Computed values

[GFN1-xTB (tight binding)] IrRh7 (Fm-3m): volume = 14.3 Å³/atom
[HSE] SnGe5 (No. 156) (remark: doubtful: it includes the strain energy of another functional's geometry): formation energy = 0.05 eV/atom